With ωB97M-V//ωB97X-D3(BJ), we obtain for gaseous Fe(iPr-amd)2 (name: bis(N,N'-diisopropylacetamidinato)iron) (remark: more diffuse functions might bind the anion more; the ion is at best metastable) a Fe 3d contribution to the orbital occupied by the extra electron at the optimized anion geometry of 77 %, a Fe 4s contribution to the orbital occupied by the extra electron at the optimized anion geometry of 16 % and an rms radius of the anion orbital holding the extra electron after geometry relaxation of 1.5 angstrom.